We ran PBEsol ΔSCF on r2SCAN+rVV10 geometries on a surface Ta atom (bonded to 5 N, and to O of the adsorbate; 0.5 Å below the adsorbate-free surface's top heavy atom; one of 2 alike) beside reacted H2O2 (split into 2 × OH (on Ta)) on clean, distorted cubic TaN(100) surface (coverage 0.65 × 10¹⁴ cm⁻²) (remark: its lab check passed, but had no case like this; the thin slab distorts; the surface is metastable, as it has a lower form; the slab is probably too thin, so it may be 0.4 eV off; other products may be lower) and found that its core-level Ta 4f7/2 binding-energy shift (relative to the substrate's own line) is 0.07 eV.